Simulation summary

N4 Pt1 Sr8 (space group R3̄m) | r²SCAN+rVV10 | colour CIELAB (L*) 58 | colour CIELAB (a*) 4 | colour CIELAB (b*) -4 | colour CIELAB (C*) 5
Fe2CuAl (space group F-43m) | DFT-r2SCAN | colour CIELAB (L*) 77 | colour CIELAB (a*) -3 | colour CIELAB (b*) 2 | colour CIELAB (C*) 3
Rh6 W1 Zr1 (space group P4/mmm) | DFT-r2SCAN | colour CIELAB (L*) 84 | colour CIELAB (a*) 1 | colour CIELAB (b*) 2 | colour CIELAB (C*) 2
Ga1 Pt1 Rh3 (space group C2/c) | DFT-r2SCAN | colour CIELAB (L*) 87 | colour CIELAB (a*) 0.00 | colour CIELAB (b*) 4 | colour CIELAB (C*) 4
La3Pt2Cu2Si4 (space group Immm) | DFT-r2SCAN | colour CIELAB (L*) 71 | colour CIELAB (a*) -1 | colour CIELAB (b*) 2 | colour CIELAB (C*) 3
Ga1 Pt1 Si1 (space group P4/nmm) | DFT-r2SCAN | colour CIELAB (L*) 75 | colour CIELAB (a*) 9 | colour CIELAB (b*) 9 | colour CIELAB (C*) 13
Au4 Ca3 (space group R3̄) | DFT-r2SCAN | colour CIELAB (L*) 80 | colour CIELAB (a*) 1 | colour CIELAB (b*) 0.00 | colour CIELAB (C*) 1
Ca2 Cu1 Mg3 (space group P6₃/mmc) | DFT-r2SCAN | colour CIELAB (L*) 91 | colour CIELAB (a*) -3 | colour CIELAB (b*) 12 | colour CIELAB (C*) 13
Al1 Mg2 Pd1 Pt2 Zr3 (space group Amm2) | DFT-r2SCAN | colour CIELAB (L*) 81 | colour CIELAB (a*) 0.00 | colour CIELAB (b*) 7 | colour CIELAB (C*) 7
Mg2 Pd5 Sb2 (space group P4/mmm) | DFT-r2SCAN | colour CIELAB (L*) 82 | colour CIELAB (a*) 2 | colour CIELAB (b*) 3 | colour CIELAB (C*) 4
Cu1 Rh1 Zn2 (space group I4/mmm) | DFT-r2SCAN | colour CIELAB (L*) 79 | colour CIELAB (a*) 1 | colour CIELAB (b*) 8 | colour CIELAB (C*) 8
Hf2Rh5GaB2 (space group P4/mbm) | DFT-r2SCAN | colour CIELAB (L*) 75 | colour CIELAB (a*) 0.00 | colour CIELAB (b*) 4 | colour CIELAB (C*) 4
Ni1 Pd1 Sb1 (space group P4/nmm) | DFT-r2SCAN | colour CIELAB (L*) 75 | colour CIELAB (a*) 6 | colour CIELAB (b*) 7 | colour CIELAB (C*) 9
C1 Ga1 Zr2 (space group R3m) | DFT-r2SCAN | colour CIELAB (L*) 71 | colour CIELAB (a*) 2 | colour CIELAB (b*) -1 | colour CIELAB (C*) 2
Ag3 Zn5 (space group Cmmm) | DFT-r2SCAN | colour CIELAB (L*) 90 | colour CIELAB (a*) 1 | colour CIELAB (b*) 1 | colour CIELAB (C*) 1
V3Fe (space group P4/mmm) | DFT-r2SCAN | colour CIELAB (L*) 79 | colour CIELAB (a*) 3 | colour CIELAB (b*) 1 | colour CIELAB (C*) 3
Te1 Ti5 (space group P6̄2m) | DFT-r2SCAN | colour CIELAB (L*) 81 | colour CIELAB (a*) 4 | colour CIELAB (b*) 1 | colour CIELAB (C*) 4
Ru1 Ta1 Zr2 (space group Imm2) | DFT-r2SCAN | colour CIELAB (L*) 82 | colour CIELAB (a*) -2 | colour CIELAB (b*) 4 | colour CIELAB (C*) 4
Fe6CoGe (space group R-3m) | DFT-r2SCAN | colour CIELAB (L*) 79 | colour CIELAB (a*) -1 | colour CIELAB (b*) 6 | colour CIELAB (C*) 6
Au5Zn4In (space group P4/mmm) | DFT-r2SCAN | colour CIELAB (L*) 90 | colour CIELAB (a*) 1 | colour CIELAB (b*) -3 | colour CIELAB (C*) 3
Ag6 Y1 Zn6 (space group Immm) | DFT-r2SCAN | colour CIELAB (L*) 88 | colour CIELAB (a*) -2 | colour CIELAB (b*) 11 | colour CIELAB (C*) 11
La2 P4 Pd3 Pt1 (space group P4̄m2) | DFT-r2SCAN | colour CIELAB (L*) 72 | colour CIELAB (a*) -2 | colour CIELAB (b*) 1 | colour CIELAB (C*) 2
Sr2Rh4InAs3 (space group P-4m2) | DFT-r2SCAN | colour CIELAB (L*) 78 | colour CIELAB (a*) 1 | colour CIELAB (b*) 8 | colour CIELAB (C*) 8
FePd2Pt (space group P4/mmm) | DFT-r2SCAN | colour CIELAB (L*) 86 | colour CIELAB (a*) 0.00 | colour CIELAB (b*) 1 | colour CIELAB (C*) 1
C2 In1 S1 Zr4 (space group P6̄m2) | DFT-r2SCAN | colour CIELAB (L*) 74 | colour CIELAB (a*) 0.00 | colour CIELAB (b*) 5 | colour CIELAB (C*) 5
As1 Pd2 Y5 (space group I4/mcm) | DFT-r2SCAN | colour CIELAB (L*) 76 | colour CIELAB (a*) -2 | colour CIELAB (b*) 22 | colour CIELAB (C*) 22
Ni1 Pr1 Si2 (space group Cmcm) | DFT-r2SCAN | colour CIELAB (L*) 75 | colour CIELAB (a*) 2 | colour CIELAB (b*) 2 | colour CIELAB (C*) 3
Au4 Sc2 Si4 Y1 (space group Immm) | DFT-r2SCAN | colour CIELAB (L*) 77 | colour CIELAB (a*) -1 | colour CIELAB (b*) 3 | colour CIELAB (C*) 3
Au1 Ge2 La1 Ni1 (space group P4/nmm) | DFT-r2SCAN | colour CIELAB (L*) 75 | colour CIELAB (a*) -3 | colour CIELAB (b*) 3 | colour CIELAB (C*) 5
Bi1 Ca1 In6 (space group Cmmm) | DFT-r2SCAN | colour CIELAB (L*) 93 | colour CIELAB (a*) -1 | colour CIELAB (b*) 2 | colour CIELAB (C*) 2
Co2 Ir2 Rh1 (space group P3̄m1) | DFT-r2SCAN | colour CIELAB (L*) 89 | colour CIELAB (a*) 2 | colour CIELAB (b*) 2 | colour CIELAB (C*) 3
C1 S3 Sc8 (space group R3̄m) | DFT-r2SCAN | colour CIELAB (L*) 70 | colour CIELAB (a*) 3 | colour CIELAB (b*) 4 | colour CIELAB (C*) 5